{"compound": "Tl2MnAs2S5", "space_group": "Cmce", "method": "HSE", "theoretical electronic band gap [eV]": 2.36}
{"compound": "Sr3CuZn2", "space_group": "Pnma", "method": "r²SCAN", "theoretical electronic band gap [eV]": 0.00}
{"compound": "CaReBr6", "space_group": "R-3", "method": "r2SCAN+rVV10", "theoretical electronic band gap [eV]": 1.56}
{"compound": "C13H15NO4", "space_group": "P-1", "method": "HSE", "theoretical electronic band gap [eV]": 3.81}
{"compound": "Na2SmBiSe4", "space_group": "P2/m", "method": "HSE", "remark": "4f levels left out", "theoretical electronic band gap [eV]": 2.23}
{"compound": "C4H6N8S2", "space_group": "P21/c", "method": "r2SCAN+rVV10", "theoretical electronic band gap [eV]": 3.59}
{"compound": "Ra2ZnTeO6", "space_group": "Fm-3m", "method": "r²SCAN", "theoretical electronic band gap [eV]": 1.18}
{"compound": "Sr2PtBiN", "space_group": "P4/mmm", "method": "r2SCAN+rVV10", "theoretical electronic band gap [eV]": 0.00}
{"compound": "MgInAs", "space_group": "R-3m", "method": "r2SCAN+rVV10", "theoretical electronic band gap [eV]": 0.00}
{"compound": "K3Sc2NpS6", "space_group": "C2/m", "method": "HSE", "theoretical electronic band gap [eV]": 1.84}
{"compound": "La4ScSb5", "space_group": "I4/mmm", "method": "HSE", "theoretical electronic band gap [eV]": 0.00}
{"compound": "Y6BiAs2P3", "space_group": "C2/m", "method": "HSE", "theoretical electronic band gap [eV]": 0.00}
{"compound": "CsNaAgAs", "space_group": "P21/m", "method": "HSE", "theoretical electronic band gap [eV]": 1.38}
{"compound": "LiYAs2O7", "space_group": "C2", "method": "HSE", "theoretical electronic band gap [eV]": 5.82}
{"compound": "titanium(III) sulfide", "space_group": "R-3", "method": "HSE", "theoretical electronic band gap [eV]": 0.00}
{"compound": "huntite (CaMg3(CO3)4)", "method": "r²SCAN", "theoretical electronic band gap [eV]": 5.69}